Calculated properties

formula & system & method & remark & transition-state energy relative to that on the clean surface, both referenced to the gas phase [eV] \\
\hline
reaction H2* → 2 H* on Al-terminated Al3Ta(110) precovered with 3.6 N(CH3)2 per nm² & surface cell area 1.4 nm² & optB88-vdW//rev-vdW-DF2 & the same calculation in rev-vdW-DF2 missed its lab check on clean surfaces' barriers; the saddle is mainly another motion than the bond's breaking; it binds differently on the clean surface & -0.13 \\
the reaction Sc(Me-amd)Cp2* → ScCp2* + Me-amd* on Al/Sc-terminated Al3Sc(111) precovered with 6.9 H per nm² & 2.03 nm² cell, Me-amd: N,N'-dimethylacetamidinate & RPBE//rev-vdW-DF2 & the search may have missed a lower arrangement of the layer; only an estimate, as no saddle converged; the clean surface's value is doubtful; further bonds break past the saddle; it binds differently on the clean surface & 1.00 \\
SiHCl$_3$* → SiCl$_3$* + H* on the Si-terminated tetragonal WSi$_2$(112) surface with 4.8 CH$_3$/nm² preadsorbed & surface cell area 1.24 nm² & RPBE//rev-vdW-DF2 & the layer rearranges into a higher form than its reference, and a lower one may exist; it binds differently on the clean surface & 1.72 \\
the reaction Ir(Me-amd)(CO)2* → Ir(CH3NC(CH3)NCH2)(CO)2* + H* on Ir(111) precovered with 23.0 B per nm² & 1.61 nm² cell, Me-amd: N,N'-dimethylacetamidinate & RPBE//rev-vdW-DF2 & the surface itself rearranges; the layer rearranges into a lower form than its reference; the search may have missed a lower arrangement of the layer; it binds differently on the clean surface & 0.47 \\
surface reaction SiH$_2$I$_2$* → SiHI$_2$* + H* over PtSi(011), Si-terminated, axes b < a < c, with a preadsorbed I density of 6.3 per nm² & surface cell area 1.58 nm² & RPBE//rev-vdW-DF2 & it binds differently on the clean surface & 2.79 \\
CH$_3$OH* → CH$_2$OH* + H* on Mo(321) precovered with 3.0 (CH$_3$)$_3$CN/nm² & surface cell area 1.67 nm² & optB88-vdW//rev-vdW-DF2 & the same calculation in rev-vdW-DF2 missed its lab check on clean surfaces' barriers; the layer has a lower arrangement that the search missed; the layer rearranges into a higher form than its reference, and a lower one may exist; the search may have missed a lower arrangement of the layer; the clean surface's cell may differ in width & 0.30 \\
SiH$_2$I$_2$* → SiH$_2$I* + I* on a RuSi(110) slab (CsCl type, Ru/Si-terminated) with a preadsorbed O coverage of 12.3 nm⁻² & surface cell area 0.97 nm² & RPBE//rev-vdW-DF2 & the layer has a lower arrangement that the search missed; the surface itself rearranges; counts from the reactant's rearranged layer; the search may have missed a lower arrangement of the layer; may include a further rebuilding of the surface; it binds differently on the clean surface; the clean surface's value is doubtful & 2.96 \\
reaction Rh(acac)(cod)* → Rh(cod)* + acac* on Rh(111) precovered with 7.6 O per nm² & 1.57 nm² cell, acac: acetylacetonate, cod: 1,5-cyclooctadiene & optB88-vdW//rev-vdW-DF2 & the same calculation in rev-vdW-DF2 missed its lab check on clean surfaces' barriers; the layer has a lower arrangement that the search missed; the layer rearranges into a higher form than its reference, and a lower one may exist; the search may have missed a lower arrangement of the layer; the clean surface's value is doubtful & 1.48 \\
reaction Ru(acac)2(CO)2* → Ru(CH3C(O)CC(CH3)O)(acac)(CO)2* + H* on Al-terminated RuAl(100) precovered with 22.3 Ru per nm² & 1.61 nm² cell, acac: acetylacetonate & r2SCAN+rVV10//rev-vdW-DF2 & the same calculation in rev-vdW-DF2 missed its lab check on clean surfaces' barriers; the program warned about an electronic state; the search may have missed a lower arrangement of the layer; the clean surface was searched harder than the layer; it binds differently on the clean surface & -1.58 \\
*RuOF$_4$ → *RuOF$_3$ + *F on Ru(0001) predosed with fluorine to 11.8 atoms nm⁻² & surface cell area 1.02 nm² & r2SCAN+rVV10//rev-vdW-DF2 & the same calculation in rev-vdW-DF2 missed its lab check on clean surfaces' barriers; it binds differently on the clean surface & 5.09 \\
HF* → F* + H* bond scission on Si-terminated TaSi$_2$ (10$\bar{1}$2) pre-covered with 19.6 F nm⁻² & surface cell area 1.53 nm² & r2SCAN+rVV10//rev-vdW-DF2 & the same calculation in rev-vdW-DF2 missed its lab check on clean surfaces' barriers; the layer has a lower arrangement that the search missed; the surface itself rearranges; counts from the reactant's rearranged layer; the top may be too high, as its layer is in a higher form than the reactant's; may include a further rebuilding of the surface; a lower path, on which other bonds change too, may exist; it binds differently on the clean surface & 1.81 \\
decomposition of SiH$_4$* to SiH$_3$* + H* on Co/Si-terminated CoSi(100) preloaded with 1.9 (Cp)/nm² & surface cell area 1.56 nm² & r2SCAN+rVV10//rev-vdW-DF2 & the same calculation in rev-vdW-DF2 missed its lab check on clean surfaces' barriers; the slab's lower magnetic state isn't used; the clean surface's value is doubtful; the clean surface's cell may differ in width & 0.00 \\
decomposition of AlCl₃* to AlCl₂* + Cl* on Al/Rh-terminated RhAl(110) preloaded with 5.9 Cl/nm² & 1.01 nm² cell & r2SCAN+rVV10//rev-vdW-DF2 & the same calculation in rev-vdW-DF2 missed its lab check on clean surfaces' barriers; the saddle has no imaginary mode on a rigid slab; the layer rearranges into a higher form than its reference, and a lower one may exist & 1.63 \\
the reaction Nb(CH3)3Cl2* → Nb(CH3)3Cl* + Cl* on Si-terminated NbSi2(10-12) precovered with 7.8 Cl per nm² & 1.53 nm² cell & RPBE//rev-vdW-DF2 & the layer has a lower arrangement that the search missed; the surface itself rearranges; the layer rearranges into a higher form than its reference, and a lower one may exist; it binds differently on the clean surface & 5.41 \\
splitting of surface-bound CoH(PF$_3$)$_4$ into adsorbed Co(PF$_3$)$_4$ and one hydrogen adatom on the silicon-terminated (111) face of CoSi$_2$ precovered with 6.1 cobalt atoms per square nanometer & surface cell area 1.49 nm² & rev-vdW-DF2 & this method missed its lab check on clean surfaces' barriers; the barrier may be far too high, as the path may not begin at the reactant's lowest pose; the program warned about an electronic state; only an estimate, as no saddle converged; it binds differently on the clean surface & -1.03 \\
the reaction MoOCl4* → MoCl4* + O* on Si-terminated Mo3Si(110) precovered with 8.9 Si per nm² & 1.35 nm² cell & rev-vdW-DF2 & this method missed its lab check on clean surfaces' barriers; the surface itself rearranges; only an estimate, as no saddle converged; it binds differently on the clean surface & 2.34 \\